Calculated properties

According to r2SCAN, Cr3W on amorphous HfO2 (remark: a learned potential made the glass) has a work function of the separated electrode of 4.12 eV and an unrelaxed work of separation of 3.18 J/m².
At the r2SCAN level, a BiZr gate electrode on a-Al2O3 (remark: a learned potential made the glass) shows a work function of the separated electrode of 4.00 eV and an unrelaxed work of separation of 0.710 J/m².
According to r2SCAN, a CoV gate electrode on a-ZrO2 (remark: a learned potential made the glass) has a work function of the separated electrode of 4.04 eV and an unrelaxed work of separation of 2.99 J/m².
At the r2SCAN level, a Cr3Ir gate electrode on a-HfO2 (remark: a learned potential made the glass) shows a work function of the separated electrode of 4.21 eV and an unrelaxed work of separation of 3.00 J/m².
At the r2SCAN level, a NiSi3 gate electrode on a-Al2O3 (remark: a learned potential made the glass) shows a work function of the separated electrode of 4.72 eV and an unrelaxed work of separation of 1.56 J/m².
At the r2SCAN level, Ga3Ni on amorphous HfO2 (remark: a learned potential made the glass) shows a work function of the separated electrode of 4.28 eV and an unrelaxed work of separation of 0.787 J/m².
At the r2SCAN level, CoTa on amorphous HfO2 (remark: a learned potential made the glass) shows a work function of the separated electrode of 4.02 eV and an unrelaxed work of separation of 3.28 J/m².
At the r2SCAN level, a TaTi gate electrode on a-HfO2 (remark: a learned potential made the glass) shows a work function of the separated electrode of 3.69 eV and an unrelaxed work of separation of 3.92 J/m².
At the r2SCAN level, a Ni3Zn gate electrode on a-HfSiO4 (remark: a learned potential made the glass) shows a work function of the separated electrode of 4.23 eV and an unrelaxed work of separation of 0.812 J/m².
According to r2SCAN, a Ta3In gate electrode on a-HfO2 (remark: a learned potential made the glass) has a work function of the separated electrode of 4.10 eV and an unrelaxed work of separation of 1.31 J/m².
At the r2SCAN level, an Au3V gate electrode on a-ZrO2 (remark: a learned potential made the glass) shows a work function of the separated electrode of 4.55 eV and an unrelaxed work of separation of 1.19 J/m².
At the r2SCAN level, SbTa on amorphous HfSiO4 (remark: a learned potential made the glass) shows a work function of the separated electrode of 4.52 eV and an unrelaxed work of separation of 0.163 J/m².
According to r2SCAN, a Cu3Sc gate electrode on a-HfO2 (remark: a learned potential made the glass) has a work function of the separated electrode of 3.26 eV and an unrelaxed work of separation of 2.79 J/m².
According to r2SCAN, a Nb3Ru gate electrode on a-Al2O3 (remark: a learned potential made the glass) has a work function of the separated electrode of 3.88 eV and an unrelaxed work of separation of 2.83 J/m².
At the r2SCAN level, a Mo3Zr gate electrode on a-ZrO2 (remark: a learned potential made the glass) shows a work function of the separated electrode of 3.73 eV and an unrelaxed work of separation of 3.34 J/m².
At the r2SCAN level, a Ni3Au gate electrode on a-ZrO2 (remark: a learned potential made the glass) shows a work function of the separated electrode of 4.52 eV and an unrelaxed work of separation of 1.26 J/m².